Simulation summary

NiPtCoFe [Pmmm], +1% biaxial strain in (001), no Poisson relaxation / PET-OMat-S (machine-learned potential) / energy difference ΔE with respect to the unstrained lattice: 3.226 meV per atom / average in-plane normal stress (+ tensile, − compressive): 4.063 GPa
SnHgAg$_2$Se$_4$ [Pmn2$_1$], -1% axial strain in the [001] direction / SOGGA / energy difference ΔE with respect to the unstrained lattice: 0.486 meV per atom / stress along the uniaxial loading direction (positive for tension): -0.570 GPa
Pt$_2$Mo$_3$W$_3$ [P$\bar{4}$m2], -2.4% (001) biaxial strain / PET-OMat-S (machine-learned potential) / energy difference ΔE with respect to the unstrained lattice: 14.07 meV per atom / average in-plane normal stress (+ tensile, − compressive): -6.675 GPa
4H-Ge, +4.5% shear, axes [11$\bar{2}$0] and [1$\bar{1}$00] / r2SCAN / energy difference ΔE with respect to the unstrained lattice: 8.114 meV per atom / τ: 2.528 GPa
NiCu$_2$Ir [I4/mmm], -1.6% (100) biaxial strain / PET-OMat-S (machine-learned potential) / energy difference ΔE with respect to the unstrained lattice: 3.119 meV per atom / average in-plane normal stress (+ tensile, − compressive): -2.683 GPa
NiRu$_3$ [Pmm2], +0.75% (001) biaxial strain / CHGNet 0.3.0 (machine-learned potential) / energy difference ΔE with respect to the unstrained lattice: 1.220 meV per atom / average in-plane normal stress (+ tensile, − compressive): 1.961 GPa
NiPt$_6$Fe [P4/mmm], +4.5% (001) biaxial strain / MACE-MPA-0 (machine-learned potential) / energy difference ΔE with respect to the unstrained lattice: 39.35 meV per atom / average in-plane normal stress (+ tensile, − compressive): 8.230 GPa
AlGaP$_2$ [P3m1], +1% (0001) biaxial strain / GFN1-xTB (tight binding) / energy difference ΔE with respect to the unstrained lattice: 2.114 meV per atom / average in-plane normal stress (+ tensile, − compressive): 1.516 GPa
monoclinic WO$_3$ [P2$_1$/c], +1% (010) biaxial strain / PBEsol / energy difference ΔE with respect to the unstrained lattice: 1.429 meV per atom / average in-plane normal stress (+ tensile, − compressive): 1.612 GPa
AlCuV [P4/nmm], -1% (100) biaxial strain / PET-OMAD-S (machine-learned potential) / energy difference ΔE with respect to the unstrained lattice: 1.087 meV per atom / average in-plane normal stress (+ tensile, − compressive): -1.290 GPa
GaInAs$_2$ [R$\bar{3}$m], -0.75% (11$\bar{2}$0) biaxial strain / CHGNet 0.3.0 (machine-learned potential) / energy difference ΔE with respect to the unstrained lattice: -4.141 meV per atom / average in-plane normal stress (+ tensile, − compressive): -1.008 GPa
corundum-type Ti$_2$O$_3$ [R$\bar{3}$c], +1.5% axial strain in the [1$\bar{1}$00] direction / PET-OMat-S (machine-learned potential) / energy difference ΔE with respect to the unstrained lattice: 1.308 meV per atom / stress along the uniaxial loading direction (positive for tension): 2.597 GPa
Sc$_4$C$_3$ [I$\bar{4}$3d], +1.5% biaxial strain in (001), no Poisson relaxation / r2SCAN / energy difference ΔE with respect to the unstrained lattice: 4.823 meV per atom / average in-plane normal stress (+ tensile, − compressive): 3.806 GPa
BiZnHf [I4/mmm], +3% shear, axes [110] and [001] / PET-OMAD-S (machine-learned potential) / energy difference ΔE with respect to the unstrained lattice: 2.035 meV per atom / τ: 1.030 GPa
Hg$_3$MnSe$_4$ [P$\bar{4}$3m], +1% (111) biaxial strain / MACE-MPA-0 (machine-learned potential) / energy difference ΔE with respect to the unstrained lattice: 1.272 meV per atom / average in-plane normal stress (+ tensile, − compressive): 0.689 GPa
SiGe$_7$ [P$\bar{4}$m2], +3% axial strain in the [001] direction / AM05 / energy difference ΔE with respect to the unstrained lattice: 6.129 meV per atom / stress along the uniaxial loading direction (positive for tension): 2.875 GPa